interstitial H near the interface of amorphous HfO2 on amorphous InGa3Zn2O8, 4.9 Å into the amorphous InGa3Zn2O8 from interface 1, bonded to 1 O at charge +1, bonded to 1 Ga + 1 Zn at charge -1 | hybrid DFT (HSE06) (remark: one site in one model; a metastable level; a charge may be bound only by the small cell; this method missed its lab check; includes rebonding) | vertical level above valence band of amorphous InGa3Zn2O8 (charge 0 to -1) 3.27 eV | relaxation energy after the vertical transition (charge 0 to -1) 1.77 eV | vertical level above valence band of amorphous InGa3Zn2O8 (charge -1 to 0) 0.41 eV | relaxation energy after the vertical transition (charge -1 to 0) 1.09 eV | mass-weighted displacement ΔQ between the charge states (0/-1) 8.5 amu^½ Å
SiH$_{2}$F* → SiHF* + H* on Si/Ti-terminated Ti$_{5}$Si$_{3}$(0001) | rev-vdW-DF2 (remark: this method missed its lab check; the program warned about an electronic state) | activation barrier from the adsorbed reactant 0.51 eV
thermal AB-cycle ALD of Mo$_{3}$Si (A = MoO$_{2}$Cl$_{2}$, B = SiH$_{3}$N(CH$_{3}$)$_{2}$) on Si-terminated Mo$_{3}$Si(110), doses: 10 Pa for 2 s then 100 Pa for 10 s, with 5 s purges | a mean-field microkinetic model on optB88-vdW//rev-vdW-DF2 (worse than guessing on published processes) (remark: this model missed its lab check; some by-products' volatility is assumed; saturation is unsure, as dense layers rebuild the surface; no growth of Mo3Si, with solid SiO2 favoured; that may be false, as this functional puts deposition too far uphill; not yet steady) | net Mo growth per cycle (100 °C) 0.015 atoms/nm² | net Si growth per cycle (100 °C) 0.029 atoms/nm²
rutile TiO2 with 1 Ca for Ti and 2 interstitial H in 16 formula units, lowest arrangement found, stress-free, space group P1, the ideal rutile cell's axes a ≤ b, single domain at 0 K and fixed strain | DFT (LDA) (remark: the same calculation in r2SCAN+rVV10 missed its lab check; the rutile cell can't hold a distortion that may lower it; undoped rutile TiO2 comes out much too soft) | mean static permittivity 110 | static permittivity along a 93.0 | static permittivity along b 96.0 | static permittivity along c 142
process ZnO(g) + e⁻ → Zn(g) + O⁺(g) + 2e⁻ | r2SCAN-D4//ωB97X-D3(BJ) (remark: not checked against measurements; the neutral has a lower form) | thermochemical threshold energy at 0 K 15.15 eV
amorphous SiO2 with 4.1 OH per nm², reaction [CH3O3S]* + Hf(NMe2)4 → NMe2* + [CH3O3S]Hf(NMe2)3 (Hf(NMe2)4 = tetrakis(dimethylamido)hafnium) at a full inhibitor layer of methanesulfonic acid (bound by MeSO3H + OH* → CH3SO3* + H2O; 3.4 per nm²), less one molecule per cell,, 1.45 nm² cell | HSE06-D3(BJ)//r2SCAN+rVV10 (remark: not checked against measurements; a higher saddle may lie on the way; an unconfirmed saddle; one patch of a glass that a learned potential made; the slab has a lower form) | transition-state energy (relative to the separated reactants) -0.45 eV | activation barrier (from the adsorbed state) 0.38 eV
a Ga dangling bond (backed by three N) near the interface of SiO2 on the polar faces of Al0.25Ga0.75N, 0.6 Å into the Al0.25Ga0.75N from interface 1, the metal face, (0001), of Al0.25Ga0.75N against SiO2 | hybrid DFT (HSE06) (remark: one site in one model; one charge is only metastable; this method failed its lab check on Si and SiC) | transition level above valence band of Al0.25Ga0.75N (0/-1) 3.74 eV | transition level below conduction band of Al0.25Ga0.75N (0/-1) -0.02 eV | transition level above valence band of amorphous SiO2 (0/-1) 4.72 eV | transition level below conduction band of amorphous SiO2 (0/-1) 2.75 eV
gaseous VH2, name: vanadium dihydride | binary-encounter-Bethe (BEB) theory on Hartree-Fock orbitals with an ωB97M-V threshold (remark: not checked against measurements; its ionization threshold is unsure; Hartree-Fock's electronic state may differ from DFT's) | total electron-impact ionization cross section at 70 eV 5.66 Å² | total electron-impact ionization cross section at 100 eV 5.30 Å² | total electron-impact ionization cross section at 200 eV 4.11 Å² | total electron-impact ionization cross section at 500 eV 2.43 Å² | total electron-impact ionization cross section at 1000 eV 1.48 Å²